Calculated properties

We ran HISS on vacant O site near the junction of SiO2 with the (111) surface of Si (a-SiO2 side, 2.4 Å from interface 1, site with 2 Si nearest neighbors) (remark: one site in one model; the carrier is trapped on other atoms nearby; its rebonding leaves an atom further out short of a bond; the same calculation in HSE06 missed its lab check) and found that its effective Hubbard correlation energy U of the defect at charge +1 is -0.48 eV. We ran PBE0-D3(BJ)/SMD//B3LYP-D4 on the aqueous oxidation of the Si-Si bond of SiH2F-SiH3 (a cluster model of silicon) by H2O2 with HCl (3 further explicit waters, etchant at 1 mol/L, its parts already together, one-step oxidation) (remark: this method missed its lab check; the change with temperature is unreliable) and found that its log10 of the Eyring rate constant per bond (s⁻¹) at 80 °C and 1 M preassociated etchant is -1.1. When a Hg_Si center in 4H-SiC (4H polytype, charge 0, spin 1, on the hexagonal site of Si, about Cs symmetry, nucleus: C with 3 Si at 1.84 to 1.86 Å and 1 Hg at 2.19 Å, 3.54 Å from the atom with the most spin, mean of 2 alike) is calculated with PBEsol on HSE06 geometries, the ¹³C Fermi contact term a is 10.6 MHz, the dipolar part of the ¹³C hyperfine interaction, (A∥ − A_iso)/2 is 13.1 MHz and the integrated spin magnetization in the atom's Voronoi volume is 0.304 electrons. We ran PBEsol on tetragonal (P42/nmc) Hf0.5Zr0.5O2 with La on 3.12% of the cation sites and P on 3.12% of the cation sites (stress-free, one quasi-random Hf15Zr15LaPO64 cell) (remark: the same calculation in r2SCAN+rVV10 missed its lab check) and found that its energy relative to the polar orthorhombic Pca2_1 phase is -24.8 meV per formula unit. We ran DD-r²SCAN on interstitial O in cubic Y2O3 [Ia-3] (net spin 1 μB at charge +1 and 0 μB at charge 0) (remark: such values missed their lab check) and found that its ħω_eff, charge state q = +1, along the +1/0 configuration coordinate is 26 meV, its Franck–Condon relaxation energy in charge state 0 after a vertical transition from charge state +1 is 1.70 eV, its electron–phonon coupling strength (Huang–Rhys factor) in charge state 0, from the geometry of charge state +1 is 49, its ħω_eff, charge state q = 0, along the +1/0 configuration coordinate is 32 meV and its free-to-bound emission linewidth at 0 K (electron capture in charge state +1) is 0.53 eV. When a nearest-neighbor La_Zr–Y_Zr pair in ordered Hf0.5Zr0.5O2 [Pc] (polar orthorhombic phase, Hf and Zr in alternate (001) planes, charge -1, spin 1/2, about C1 symmetry, nucleus: Zr with 7 O at 2.05 to 2.21 Å, 3.11 Å from the atom with the most spin) is calculated with HSE06 (remark: this charge is never the stable one; the isotropic part is numerically unsure by about 3 MHz; the isotropic part lacks core polarization), the ⁹¹Zr isotropic hyperfine coupling constant is 4.48 MHz. When subsurface O interstitial in Rh(111) (14.2 O/nm² adlayer (8 per cell), weakest-bound atom placed in its most stable position at most 2.15 Å beneath the surface, all others adsorbed) is calculated with RPBE on rescaled rev-vdW-DF2 geometries (remark: the same calculation in rev-vdW-DF2 missed its lab check on pure metals), the ΔE relative to on-surface O is 1.39 eV. We ran r2SCAN on an In atom (bonded to 6 O; 3.84 Å from the defect) at an O vacancy with one H 2.6 Å away (charge -1; as H on metal; the missing O was bonded to 3 In; the metals nearest to the vacant site are In at 1.7 Å, In at 1.8 Å, In at 2.3 Å, In at 3.1 Å and Ga at 3.4 Å) in amorphous oxide with a metal composition of In:Ga:Zn = 2:1:1 (remark: such values missed their lab check, which had only other elements; a learned potential made the glass; it may ionize in a larger cell; metals trap two of the electrons, and in HSE06 such forms are almost never as stable as charge +1) and found that its C_Q(¹¹⁵In) is 119 MHz and its asymmetry parameter η of the electric field gradient tensor is 0.87. When the reaction Mo(CH2CHCH2)Cp(CO)2* → Mo(cyclo[CCHCHCHCH])(CH2CHCH2)(CO)2* + H* on Mo(110) precovered with 4.6 O per nm² (1.75 nm² cell) is calculated with harmonic transition-state theory on RPBE//rev-vdW-DF2 (remark: the barrier may be too high, as the path starts above the reactants' lowest state; may be too fast, as any rise to the separated fragments isn't counted), the log10 of the forward rate constant in s⁻¹ at 200 °C is -6.8, the log10 of the forward rate constant in s⁻¹ at 300 °C is -3.4 and the log10 of the forward rate constant in s⁻¹ at 400 °C is -1.1. We ran PBEsol on r²SCAN geometries on Au on Mo's site in MoC [P-6m2] (remark: not checked against measurements) and found that its solution energy of Au relative to bulk Au and bulk Mo is 4.81 eV. When interstitial H near the interface of SiO2 on Si0.75Ge0.25(001) strained to Si (0.9 Å into the amorphous SiO2 from interface 2, bonded to 1 O at charge +1, bonded to 1 Si at charge -1) is calculated with HSE06 (remark: one site in one model; its rebonding leaves an atom further out short of a bond; a lower state of another sort isn't counted; this method missed its lab check), the E_t − E_v (0/-1), Si0.75Ge0.25 is 0.64 eV, the E_c − E(0/-1), Si0.75Ge0.25 is 0.28 eV, the defect level (0/-1) above E_V of a-SiO2 is 4.97 eV and the (0/-1) charge transition level below the CBM of amorphous SiO2 is 2.51 eV. We ran HSE06 on a P_O center in m-ZrO2 (4e lattice site, 3 Zr and 1 O in the nearest-neighbour shell, mean separation 2.21 Å, formation energies referenced to the elements in their standard phases) (remark: an unsure finite-size correction; not checked against measurements) and found that its formation energy at the VBM for charge state +7 is -11.82 eV. We ran r2SCAN on V_Si near the SiO2/4H-SiC(11-20) interface (4-fold C-coordinated site in 4H-SiC, 6.8 Å away from interface 1) (remark: one site in one model; the defect moves or rebonds away from this site; the same calculation in HSE06 missed its lab check) and found that its ε(+2/+1) − E_VBM, 4H-SiC is 0.82 eV, its ε(+1/0) − E_VBM, 4H-SiC is 1.73 eV and its ε(0/-1) − E_VBM, 4H-SiC is 1.21 eV. We ran r²SCAN-D4//ωB97X-D3(BJ) on the gas-phase protonolysis of (MeCp)Rh(chd) by CH3SH, giving Rh(CH3S)(chd) and MeCpH (MeCpH: 1-methylcyclopentadiene, chd: 1,3-cyclohexadiene) (remark: the same calculation in ωB97M-V missed its lab check on activation energies; the saddle lies below the separated products; part of the path wasn't followed, so the barrier may be higher) and found that its singlet TS enthalpy relative to isolated reactants (T = 298 K) is 53.5 kJ mol⁻¹. When bulk ZnO (P63mc) in which arsenic occupies 2.78% of the zinc positions (impurity density 1.2×10²¹ cm⁻³) (neutral-dopant supercell, cell held at the pristine r2SCAN lattice, mirror-only site symmetry, spin-orbit coupling omitted) is calculated with TASK on r²SCAN geometries (remark: not checked against measurements; another form is close in energy, and other methods may prefer it), the shift of the lowest VBM sublevel (doped − undoped) is -0.023 eV, the spectral weight of the lowest sublevel of the split valence band edge is 42 %, the shift of the second-lowest VBM sublevel (doped − undoped) is 0.037 eV and the weight of the second-lowest split VBM level in the spectral function is 39 %. We ran PBEsol on the band of the bend of OH bonded to Hf and Si (mixed with the bend of OH bonded to Si; one mode per cell) at the reacting site after the step Hf-O-H* + AlMe3 → Hf-O-AlMe2* + CH4 (earlier: HfCl4 binds at O-H and loses Cl as HCl, then H2O replaces the grafted group's Cl with OH, releasing HCl (three times)) on α-cristobalite SiO2(101) with a single-silanol density of 4.9 nm⁻² (1.6 nm² per periodic cell) (remark: not checked against measurements; the product may have lower forms; rough, from few k-points) and found that its absolute IR intensity A per cell (E ∥ surface, both directions summed) is 190 km/mol.